{"compound": "fluorinated monoclinic HfO2(-111) surface at a F coverage of 18.3 nm⁻²", "system": "ligand transfer F* + SiF2Cl2 → Cl* + SiF3Cl, which hands Cl to a top Hf atom (originally bonded to 5 F and 3 O), A = 1.31 nm² per surface cell", "method": "r2SCAN+rVV10", "remark": "the starting site has a lower form; the surface is metastable, as it has a lower form", "QTAIM charge of the reacting Hf atom in the transition state [e]": 2.81, "QTAIM charge of the reacting F atom in the transition state [e]": -0.83, "QTAIM charge of the reacting Si atom in the transition state [e]": 3.26, "QTAIM charge of the reacting Cl atom in the transition state [e]": -0.67}